C8H10N4NiO6S2 (space group #2) | r2SCAN+rVV10 shifted to the HSE06 gap | onset of direct absorption at 1 per μm 3.84 eV | calculated onset above band gap 0.25 eV | onset of direct absorption at 10 per μm 4.52 eV | direct absorption at 589 nm 0.00 per μm | efficiency of an ideal solar cell 0.5 μm thick by direct absorption 0.3 %